Computed values

Calculations on Sn3GeSe4 [Pm] with r2SCAN+rVV10 yield a calculated band gap of 0.76 eV.
Calculations on AlAsBiGa [#24] (biaxially strained by +1% in the (001) plane) with r²SCAN yield a volume of 27.3 Å³/atom.